DFT results

strontium manganese oxide (Sr5Mn5O14) [P-3m1] by r²SCAN => largest single-site spin moment (m_max) 3.310 μ_B